| Crystal | Symmetry | Case | Theory | Computed band gap [eV] |
|---|---|---|---|---|
| HfLi | P-6m2 | - | PBEsol | 0.0 |
| Bi4AsO4I | C2/m | -0.75% uniaxial strain along [001] | r2SCAN+D3(BJ) | 0.6 |